| Compound | System | Theory | Remark | Shortest bond length Hf-I [Å] | Longest bond length Hf-I [Å] | Shortest bond length Hf-O (to the surface) [Å] | Longest bond length Hf-O (to the surface) [Å] | Height above the adsorbate-free surface's top heavy atom [Å] |
|---|---|---|---|---|---|---|---|---|
| hydroxylated anatase TiO$_{2}$(001) at a terminal OH coverage of 4.7 nm⁻² | Hf atom (bonded to 4 I, and to 2 O of the surface) of intact adsorbed HfI4, 0.78 nm⁻² coverage | r2SCAN+rVV10 | the real surface's full reconstruction is left out | 2.75 | 2.92 | 2.07 | 2.08 | 1.1 |